First-principles data

[DFT-PBEsol] Be4SeO3 (P-43m) (remark: doubtful): hole mass (harmonic mean over directions) = 0.741 m_e